Computed values

HfZrCSe [R3m, no. 160], (0001) in-plane biaxial strain of +1.2%; PBEsol; calculated E_g: 0.0 eV
Zr2Ti2VN5 [R-3m], +0.8% biaxial strain in the (0001) plane; PBE; calculated E_g: 0.0 eV